{"compound": "BaTaS3", "space_group": "P63/mmc", "system": "point defect V_Ta⁰, 30-atom supercell, elemental reference states", "method": "PET-MAD-S 1.6 (machine-learned potential)", "E_form [eV]": 1.80}
{"compound": "SnSi5", "space_group": "P-3m1", "system": "point defect V_Si⁰ (site 2 of 5), Si-rich limit, 36-atom supercell", "method": "GGA-PBEsol", "E_form [eV]": 1.21}
{"compound": "Hf5ZrN6", "space_group": "P2/m", "system": "point defect N_i⁰, 24-atom supercell, elemental reference states", "method": "GGA-PBEsol", "remark": "doubtful", "E_form [eV]": 3.00}
{"compound": "In4AlP3As2", "space_group": "Cm", "system": "point defect V_P⁰ (next to 1 Al and 3 In), 30-atom supercell, elemental reference states", "method": "GGA-PBEsol", "E_form [eV]": 2.56}
{"compound": "ordered Mg0.5Zn0.5O", "space_group": "R-3m", "system": "point defect V_Zn⁰, 32-atom supercell, elemental reference states", "method": "GGA-PBE", "E_form [eV]": 4.58}
{"compound": "In3GaSbP3", "space_group": "R3m", "system": "point defect V_Ga⁰, 32-atom supercell, elemental reference states", "method": "PBE+D3", "remark": "doubtful: it includes the strain energy of another functional's geometry", "E_form [eV]": 2.11}
{"compound": "Ga2AlP2As", "space_group": "P3m1", "system": "point defect Al_Ga⁰ (next to 3 As and 1 P), 24-atom supercell, elemental reference states", "method": "PBE+D3(BJ)", "E_form [eV]": -0.27}
{"compound": "CuCrO2", "space_group": "C2/m", "system": "neutral Cu vacancy, 32-atom cell, from the pure elements", "method": "rSCAN", "remark": "doubtful: it includes the strain energy of another functional's geometry", "E_form [eV]": 1.31}
{"compound": "Cd3SeTe2", "space_group": "P3m1", "system": "point defect V_Cd⁰ (next to 3 Se and 1 Te), 24-atom supercell, elemental reference states", "method": "r²SCAN+rVV10", "remark": "doubtful: it includes the strain energy of another functional's geometry", "E_form [eV]": 3.36}
{"compound": "Ga4Te2SeS", "space_group": "P3m1", "system": "point defect V_S⁰, 32-atom supercell, elemental reference states", "method": "PET-OMAD-S+D3(BJ) (machine-learned potential)", "E_form [eV]": 3.31}
{"compound": "Ga3Al2P4As", "space_group": "Cm", "system": "point defect V_P⁰ (site 3 of 4), 30-atom supercell, elemental reference states", "method": "DFT-LDA", "remark": "doubtful: it includes the strain energy of another functional's geometry", "E_form [eV]": 4.28}
{"compound": "HfZr2TiSi4", "space_group": "Pm", "system": "neutral Hf vacancy, 32-atom cell, from the pure elements", "method": "GGA-PBE", "E_form [eV]": 3.50}
{"compound": "Al2TeSe", "space_group": "R3m", "system": "neutral Se-on-Te antisite, 52-atom cell, from the pure elements", "method": "PBE+D3(BJ)", "E_form [eV]": -0.87}
{"compound": "BiSb3STe5", "space_group": "Cm", "system": "point defect V_Te⁰ (site 1 of 5), 30-atom supercell, elemental reference states", "method": "PBE+D3", "remark": "doubtful: it includes the strain energy of another functional's geometry", "E_form [eV]": 1.44}
{"compound": "PdNiSi4", "space_group": "R-3m", "system": "neutral Pd interstitial, 24-atom cell, from the pure elements", "method": "r²SCAN", "remark": "doubtful: it includes the strain energy of another functional's geometry", "E_form [eV]": 1.49}
{"compound": "ordered MoS1.25Se0.75", "space_group": "P3m1", "system": "point defect Se_Mo⁰ (site 4 of 4), 36-atom supercell, elemental reference states", "method": "GGA-PBEsol", "remark": "doubtful: it includes the strain energy of another functional's geometry", "E_form [eV]": 5.53}
{"compound": "aluminium carbide", "space_group": "C2/m", "system": "point defect V_Al⁰ (site 2 of 2), biaxially strained by +1.2% in the (11-20) plane, supercell of 28 atoms, aluminum-rich", "method": "GGA-PBEsol", "remark": "doubtful: it includes the strain energy of another functional's geometry", "E_form [eV]": 4.78}
{"compound": "MgZn3O4", "space_group": "P3m1", "system": "neutral Zn vacancy (site 3 of 3), 32-atom cell, from the pure elements", "method": "MACE-MPA-0+D3(BJ) (machine-learned potential)", "E_form [eV]": 4.80}
{"compound": "ordered Sn0.5Ge0.5S2", "space_group": "P3m1", "system": "point defect Ge_i⁰, 24-atom supercell, elemental reference states", "method": "DFT-LDA", "remark": "doubtful: it includes the strain energy of another functional's geometry", "E_form [eV]": -0.18}
{"compound": "ordered Hf0.8Ti0.2N", "space_group": "C2/m", "system": "point defect V_N⁰ (next to 6 Hf), 30-atom supercell, elemental reference states", "method": "PET-OMat-S (machine-learned potential)", "E_form [eV]": 3.56}
{"compound": "ordered AlAs0.5Sb0.5", "space_group": "R3m", "system": "point defect As_Sb⁰, 28-atom supercell, elemental reference states", "method": "MACE-MPA-0 (machine-learned potential)", "E_form [eV]": -0.68}
{"compound": "GeSi2N4", "space_group": "P21/m", "system": "point defect Si_Ge⁰, 28-atom supercell, elemental reference states", "method": "AM05", "remark": "doubtful: it includes the strain energy of another functional's geometry", "E_form [eV]": -2.57}
{"compound": "Sn2CSi5", "space_group": "Cmm2", "system": "point defect V_Sn⁰, 32-atom supercell, elemental reference states", "method": "GGA-PBEsol", "E_form [eV]": 1.36}
{"compound": "ordered Ge0.75Si0.25O2", "space_group": "Cmmm", "system": "point defect Si_Ge⁰ (site 1 of 2), 24-atom supercell, elemental reference states", "method": "GGA-PBEsol", "remark": "doubtful: it includes the strain energy of another functional's geometry", "E_form [eV]": -2.69}